Within ωB97M-V//ωB97X-D3(BJ), gas-phase negative ion formation via e⁻ + MoFCl → MoCl + F⁻ (remark: not checked against measurements) is found to have a thermochemical reaction threshold ΔE(0 K) of 1.77 eV.
Within PBE0-D3(BJ)/SMD//B3LYP-D4 with no outer waters and a literature proton hydration energy, the deprotonation of aqueous [Fe(H₂O)₆]³⁺ to give [Fe(OH)(H₂O)₅]²⁺ and H⁺ (remark: the same calculation in ωB97M-V/SMD missed its lab check; the method's mean absolute error on like measurements is 4.1 log units) is found to have an ionisation constant pKa at 25 °C of -6.6.
The complex formed by a Ge substitutional on Si and a N substitutional on O in low quartz (silica) (charge +1, C1 symmetry, atom: the defect's N, with 1 Si and 1 Ge as neighbours) was studied in r²SCAN, where its largest wavenumber from the one-atom partial Hessian (rest of the lattice frozen) equals 780 cm-1, its single-atom vibrational frequency along the axis of intermediate stiffness with all other atoms frozen equals 337 cm-1 and its ν̃_E (softest axis, all other atoms fixed) equals 274 cm-1.
Within r²SCAN, an O atom (bonded to 1 In and 3 Zn; 3.41 Å from the defect) at interstitial H (charge +1; as a hydroxyl; nearest metals Zn at 2.4 Å, Zn at 2.6 Å, Zn at 2.6 Å, In at 2.7 Å and Zn at 2.8 Å) in non-crystalline In-Zn oxide of metal composition In:Zn = 1:2 (remark: such values missed their lab check; a learned potential made the glass) is found to have an oxygen-17 quadrupolar coupling C_Q of -1.35 MHz and a quadrupolar asymmetry of 0.48.
The reaction OH(surface) + HCl(g) → Cl(surface) + H2O(g) on Cl-substituted hydroxylated β-Ga₂O₃(010) (0.7 OH/nm² replaced, out of 5.8 terminal and 5.8 bridging OH/nm²) (1.37 nm² cell) was studied in r²SCAN+rVV10 (remark: not checked against measurements), where its coverage-averaged reaction energy, 0 → this coverage equals -0.61 eV.
Within HSE06 (partly with r²SCAN force constants) + T-matrix and Boltzmann transport, interstitial V in diamond cubic Si (Fd-3m) (charge +2, 3 unpaired electrons, no free-carrier scattering, 1e20 defects/cm³) (remark: the same calculation in r2SCAN missed its lab check on dopants that give free carriers; leaves out scattering by the defect's spin or reorientation) is found to have a lattice thermal conductivity at 300 K with defect scattering from force-constant changes only (defect mass neglected) of 125 W/(m·K).
Sn_Al at the Σ5(310)[001] STGB in RuAl (CsCl structure) (1.18 solute atoms per nm²) was studied in RPBE (remark: not checked against measurements), where its most-stable-site segregation energy, bulk RuAl same-site reference, negative when bound equals -0.13 eV.
Within binary-encounter-Bethe (BEB) theory on Hartree-Fock orbitals with an ωB97M-V threshold, gaseous TiF3Cl (name: chlorotrifluorotitanium) (remark: not checked against measurements; Hartree-Fock's electronic state may differ from DFT's) is found to have a total EI cross section (15 eV) of 0.389 Å², a total EI cross section (20 eV) of 1.54 Å², a total EI cross section (30 eV) of 4.18 Å², a total EI cross section (50 eV) of 6.80 Å², a total EI cross section (70 eV) of 7.80 Å² and a total EI cross section (100 eV) of 8.16 Å².
Within scalar-relativistic ωB97M-V, a free pair of neutral sulfur and zirconium atoms (lowest electronic state found, head-on collision, by centre-of-mass energy) (remark: not checked against measurements) is found to have an apsis of the collision at 1000 eV of 0.532 Å and an apsis of the collision at 3000 eV of 0.3604 Å.
the gas-phase dissociation HfCpH2 → HfCpH + H was studied in ωB97M-V//ωB97X-D3(BJ) (remark: not checked against measurements; a ground state's spin is unsure; spin-contaminated; a structure keeps a stray imaginary mode), where its 0 K bond dissociation energy equals 3.11 eV.
Ru(PF₃)₅* on Ru(0001) was studied in rev-vdW-DF2, where its longest intra-adsorbate Ru-P bond length equals 2.26 Å and its longest intra-adsorbate F-P bond length equals 1.58 Å.
tetragonal (P42/nmc) Hf0.75Zr0.25O2 with Ga on 6.25% of the cation sites and compensating vacancies on 1.56% of the O sites (stress-free, one quasi-random Hf23Zr7Ga2O63 cell) was studied in GGA-PBEsol (remark: not checked against measurements; the tetragonal cell is distorted, and is tetragonal only on average; the atoms moved further after the cell was relaxed, which leaves some stress), where its pseudocubic lattice parameter, shortest axis equals 5.051 Å, its intermediate-length cell edge in the pseudocubic setting equals 5.063 Å and its longest edge of the pseudocubic cell equals 5.161 Å.
Within PBE0-D3(BJ), gaseous SePh2 is found to have an electric dipole moment of 1.47 D, an orbital energy of the HOMO of -5.99 eV, a calculated HOMO–LUMO gap of 5.25 eV, a ZPVE of 477.9 kJ/mol, a standard molar entropy at 298 K of 443 J/(mol K) and a harmonic wavenumber of the strongest infrared band of 759 cm-1.
Within PBE0-D3(BJ)//ωB97X-D3(BJ), the gas-phase dissociation W(tBu)F5 → W(tBu)F4 + F (remark: not checked against measurements) is found to have a 0 K bond dissociation energy of 4.16 eV.
Within DD-PBE0 on HSE06 geometries, a Sb substitutional on N in GaN (gallium nitride) (charge +1, spin 1/2, about C1 symmetry, nucleus: Ga with 3 N at 1.89 to 1.91 Å and 1 Sb at 2.48 Å, 2.48 Å from the atom with the most spin) (remark: the isotropic part lacks core polarization) is found to have a ⁶⁹Ga isotropic hyperfine coupling of -59.0 MHz and a ⁶⁹Ga anisotropic hyperfine parameter b (A∥ = a + 2b) of 43.1 MHz.
Within r²SCAN+rVV10, a C atom (bonded to H, 2 C and Zn; one of 2 alike) of gaseous diisopropylzinc (Zn(iPr)2) (isolated molecule) is found to have a d(C–H) of 1.10 Å, an interatomic distance between bonded C atoms of 1.53 Å and a d(C–Zn) of 1.94 Å.
LaPd (Cmcm, orthorhombic) (r2SCAN structure, axes a < c < b) was studied in LAK + Boltzmann transport with a constant mean free path (remark: the same calculation in r2SCAN missed its lab check), where its Hall carrier density at 295 K from the absolute value of the average Hall coefficient equals 12.5 ×10²² cm⁻³ and its μH(295 K) per nm of mean free path equals 0.399 cm2/V·s.
Within r²SCAN+rVV10, a 5-atom W cluster on the bare α-MoO₃(010) surface (lowest form found, unreacted with the surface) (remark: this method missed its lab check; an atom lies within the surface; may include a change of the surface itself; a much lower form may have been missed; a larger cell may hold a lower, longer shape; rests on an intact structure that is metastable against reacting with the surface) is found to have a dissociation energy for loss of one atom as an isolated adatom of -0.77 eV.
A Zn atom (neighbours O at 1.87, 1.91 and 1.97 Å; nearest metal Ga at 2.88 Å; 2.3 Å from the defect) at an O vacancy (charge +2; the missing O was bonded to 1 Ga and 3 Zn; nearest metals Zn at 2.1 Å, Zn at 2.2 Å, Zn at 2.3 Å, Ga at 2.4 Å and Zn at 3.5 Å) in non-crystalline Ga-Zn oxide of metal composition Ga:Zn = 1:5 was studied in LAK ΔSCF on r²SCAN geometries (remark: not checked against measurements; a learned potential made the glass; includes a lasting rearrangement of the glass; without the cell's charged background, about 0.2 eV higher per unit of positive charge), where its zinc 2p core-level binding energy minus its mean value in the film without defects equals 1.14 eV.
Within r²SCAN, a Ga atom (bonded to 4 O; 3.94 Å from the defect) at interstitial H (charge -1; as a hydroxyl; nearest metals Ga at 2.5 Å, Ga at 2.5 Å, Zn at 2.6 Å, Zn at 2.7 Å and Ga at 3.1 Å) in non-crystalline Ga-Zn oxide of metal composition Ga:Zn = 2:1 (remark: such values missed their lab check; a learned potential made the glass; metals trap two of the electrons, and in HSE06 such forms are almost never as stable as charge +1; includes a lasting rearrangement of the glass; the sign means little, as η is near 1) is found to have a C_Q (e²qQ/h) of ⁷¹Ga of 20.7 MHz and a quadrupolar asymmetry of 0.93.
Within r²SCAN+rVV10, a free-standing (-111) film of 5 cation layers cut from monoclinic (P21/c) ZrO2 (at -1.5% biaxial strain, bare) (remark: not checked against measurements) is found to have an in-plane stress σ along the 6.66 Å cell vector (bulk reference at the same strain, + tensile, − compressive) of -6.00 GPa, an in-plane σ_bulk perpendicular to the 6.66 Å cell edge at the same strain (σ > 0 in tension) of -7.05 GPa, an absolute off-diagonal in-plane stress σxy of the equally strained bulk crystal (x ∥ 6.66 Å lattice vector) of 0.86 GPa, a surface excess stress parallel to the cell edge of length 6.66 Å (positive values indicate tension) of 3.51 N/m, a transverse surface stress (90° to the 6.66 Å cell axis, tensile > 0) of 2.20 N/m and an unsigned shear surface stress along the cell's 6.66 Å side of 0.14 N/m.
P21/c HfO₂ (clamped to the polar phase's (011) plane at +3% biaxial strain, in its own lowest orientation) was studied in r²SCAN+rVV10 (remark: not checked against measurements), where its energy above the polar Pca2_1 film equals -17.4 meV per formula unit.
CH₂CH(a) → C₂H₂(a) + H(a) on the Si-terminated (112) face of the tetragonal polymorph of MoSi₂ was studied in optB88-vdW//rev-vdW-DF2 (remark: not checked against measurements), where its energy change of the surface reaction, each species adsorbed on its own equals -0.01 eV.
Within optB88-vdW//rev-vdW-DF2, Al₂₁Pd₈ (I4₁/a, tetragonal) (remark: counts from a falsely ferromagnetic state of an element) is found to have a formation energy per atom of -0.56 eV/atom.
Within optB88-vdW//r²SCAN+rVV10, the reaction O-H* + AsH3 → O-AsH2* + H2 on amorphous Si2N2O with 1.7 NH2, 3.4 OH and 3.4 NH per nm² (1.18 nm² cell) (remark: r2SCAN+rVV10 missed its lab check on barriers; its edge-sharing tetrahedra may be unusually reactive; one patch of a glass that a learned potential made; the slab has a lower form) is found to have an activation barrier relative to the adsorbed state of 2.25 eV and an apparent activation energy relative to the separated reactants of 1.90 eV.
Within harmonic transition-state theory on r²SCAN+rVV10//rev-vdW-DF2, the reaction CH3C(N)NC* → CH3CN* + CN* on Al/Co-terminated CoAl(110) (remark: the same calculation in rev-vdW-DF2 missed its lab check on barriers; the slab's lower magnetic state isn't used) is found to have a log10 of the site-normalized backward rate constant in s⁻¹ at unit coverages, 300 °C of -0.1.
Within ωB97M-V//r²SCAN+rVV10, the reaction Al(NMe2)3* → Al(NMe2)3(g) at the added Al atom (originally bonded to 5 F) on α-AlF3(01-12) with one added AlF3 unit (1.92 nm² cell) (remark: not checked against measurements) is found to have an E_des of the etch product of 4.14 eV.
Within GGA-PBEsol, Ruddlesden-Popper-type Sr₅Ti₄O₁₃ ((001) film clamped to the lattice of SrMoO3, space group Cmc21, the ideal Ruddlesden-Popper cell's axes a ≤ b) (remark: not checked against measurements; the cell is polar, so this may be a frozen ferroelectric's response) is found to have a point-charge polarization with formal ionic charges of 17.5 μC cm⁻².
Within LAK on r²SCAN geometries, an O atom (bonded to 3 In; 3.22 Å from the defect) at an O vacancy (charge 0; the missing O was bonded to 3 In and 1 Ga; nearest metals In at 1.5 Å, Ga at 1.8 Å, In at 2.6 Å, In at 2.7 Å and Ga at 3.2 Å) in low-density amorphous InGaZnO₄ (5.53 g/cm³) (remark: such values missed their lab check; a learned potential made the glass; includes a lasting rearrangement of the glass) is found to have an oxygen-17 quadrupolar coupling C_Q of 2.73 MHz.
Within dielectric-dependent range-separated hybrid r²SCAN, C_S point defect in suspended monolayer GaS (remark: such values missed their lab check) is found to have an ε(0/+) − Ev of 0.71 eV, an Ec − ε(0/+) of 3.58 eV, an ε(+1/0) − E_vac of -6.62 eV, an ε(−/0) − Ev of 2.18 eV, an Ec − ε(−/0) of 2.11 eV and an ε(0/-1) − E_vac of -5.16 eV.
Within r²SCAN, the complex formed by a Si substitutional on Ga and a missing P atom in GaP (gallium phosphide) (in its lowest form at each charge) (remark: not checked against measurements) is found to have a defect relaxation volume for q = 0 of -14.5 Å3, a lower bound over defect orientations of the formation energy change per unit tensile biaxial strain in the (001) plane, defect charge 0 of 39 meV/%, a largest (most positive or least negative) strain derivative of the formation energy among defect orientations, (001) biaxial tension, q = 0 of 196 meV/%, a minimum ∂E_form/∂ε over orientations, uniaxial tension along [110] with lateral relaxation, charge state 0 of -15 meV/% and a strain sensitivity of the defect formation energy under [110] uniaxial tensile stress, signed maximum over orientations (q = 0) of 170 meV/%.
titanium-doped HfO₂ in the polar Pca2_1 phase, Ti on 3.12% of cation sites (stress-free, one quasi-random Hf31TiO64 cell, uniform polarization reversal with oxygen crossing the cation planes, through Pbcm) was studied in r²SCAN (remark: not checked against measurements), where its ferroelectric switching barrier equals 174.0 meV per formula unit, its energy difference between the reversed and initial states at fixed dopant positions equals 0.0 meV per formula unit and its spontaneous polarization Ps (half the switched charge along c) equals 69.9 μC cm⁻².